Si(100) 2×1 with each dimer OH-capped on one atom and H-capped on the other, the OH-capped atoms all on the same side of the row, and 2.5 F per nm² substituted for OH, removal of one surface atom as SiF2(g), 1.18 nm² cell / HSE06//r²SCAN+rVV10 (remark: not checked against measurements; an upper bound) / E_removal (easiest site found, any ligands from the surface): 5.09 eV